Formula & Space group & Case & Theory & Result & experiment \\
\hline
Sr$_{2}$CrWO$_{6}$ double perovskite & #87 & - & r2SCAN & magnetic moment 0.20 μ_B/atom & - \\
ZnBeTe$_{2}$ & #122 & (1 0 2) facet, slab: large & the study of adsorption in HSE06+D4 (starting from r2SCAN+rVV10's structures) & energy of adsorption of CO from the D4-corrected HSE06 hybrid functional -0.88 eV & - \\
K$_{2}$PbSnI$_{2}$Cl$_{4}$ & #14 & - & r2SCAN+rVV10 & calculated direct band gap 2.08 eV & - \\
Lu$_{8}$Hf$_{3}$Se$_{18}$ & #5 & - & r2SCAN+D4 & magnetic moment 0.00 μ_B/atom & - \\
Y$_{2}$Zn$_{16}$Al & #160 & (11-20) facet & r2SCAN & γ$_{surf}$ 1.22 J/m^2 & - \\
BeB4ON4 & R3m & - & HSEsol & calculated direct band gap 9.01 eV; ρ$_{calc}$ 3.47 g/cm3; decomposition energy ΔE$_{d}$ (compound minus competing phases) 53 meV/atom & - \\
PtReN$_{2}$ & #187 & face: (0 0 1), rich: N & r2SCAN & γ_(001) (most stable termination, N-rich limit) 1.85 J/m^2; work function of the most stable (001) termination in the N-rich limit 7.51 eV & - \\
Ag$_{4}$Hg$_{4}$V$_{3}$O$_{12}$(AsO$_{4}$) & #6 & - & the study of doping limits (r2SCAN, against HSE06's band edges) & CBM energy minus n-type Fermi-level pinning energy 1.15 eV & - \\
rock-salt BeO & - & - & HSE06 & calculated electronic band gap 10.30 eV & BeO (P63mc): band gap = 10.6 eV \\
Ga$_{2}$Si$_{2}$O$_{7}$ & #12 & - & r2SCAN & volume 10.4 Å3/atom & - \\
YPtSn & #216 & - & PBEsol & bulk modulus B$_{0}$ 105 GPa & - \\
BN & #190 & - & r2SCAN+D4 & magnetic moment 0.00 μ_B/atom & - \\